First-principles data

BEEF-vdW predicts that SnZr2Se6 (space group No. 162) has a lowest ω_opt(Γ) (< 0 if imaginary) of 33.13 cm⁻¹.

BEEF-vdW gives MgHg3S4 (space group No. 38) (+2.4% shear strain between [001] and [010]) a calculated lowest direct bandgap of 0.234 eV.

r2SCAN0 gives Ga4NP2As (space group No. 25) a volume of 18.0 Å3/atom.

PBEsol predicts that CdPt2Sc (space group No. 123) (at 10 GPa) has a mean density of states in a window of roughly ±0.2 eV centred on EF of 0.262 states/eV per atom and an average electron speed at the Fermi level of 7.942 10⁵ m/s.

HSE06@PBE predicts that a free-standing 2D crystal of Sb4SSeTe4 (+2% uniaxial strain along a shortest lattice vector) (remark: doubtful) has an ionization potential (IP) of 5.17 eV.

LDA gives RuRhCo2Al4 (space group I4/mmm) (+1.5% biaxial strain in the (001) plane, other dimensions held) a mean density of states in a window of roughly ±0.2 eV centred on EF of 0.307 states/eV per atom.

r2SCAN+rVV10 gives PtS2F2 (space group No. 12) (at 4.5 GPa) a volume of 16.5 Å3/atom.

SevenNet-0 (machine-learned potential) gives Mn2Ge4SeTe5 (space group No. 12) (remark: not the ground state) an E_form of -0.10 eV per atom.

r2SCAN predicts that Ti3Se4 (space group C2/m) (+1.2% shear strain between [010] and [001]) has a mean density of states in a window of roughly ±0.2 eV centred on EF of 0.594 states/eV per atom and a DOS spin polarization near EF of -13.68 %.

r2SCAN predicts that Zr4ZnSnC2 (space group P-6m2) has an E_form of -0.78 eV per atom.

GW (G0W0@r2SCAN) gives BiLaBa2O6 (space group No. 12) a calculated lowest direct bandgap of 3.932 eV. Measurements on it find an optical gap of 1.77 eV (monoclinic double perovskite, powder, diffuse reflectance).

r2SCAN gives In3ZnCo8Mn4 (space group No. 221) (+1% biaxial strain in the (110) plane) a mean density of states in a window of roughly ±0.4 eV centred on EF of 0.903 states/eV per atom, a DOS spin polarization near EF of -47.79 % and a maximum atom-resolved spin moment of 3.629 Bohr magnetons.